- GeSc₂Te₄ (R3m): optB88-vdW density of states within about 0.2 eV of the Fermi energy 0.176 states/eV per atom
- trivanadium tetrasulfide (C2/m): GGA-PBEsol density of states within about 0.2 eV of the Fermi energy 0.524 states/eV per atom, near-EF spin polarization 6.71 %, maximum site-projected spin moment 1.434 μB